Crystal	Case	Theory	On-site force constant of P (softest direction) [eV/Å²]	On-site force constant of P (intermediate direction) [eV/Å²]	On-site force constant of P (stiffest direction) [eV/Å²]
monoclinic hafnia	P_i, q = +3	DFT (r2SCAN)	35.8	42.5	49.6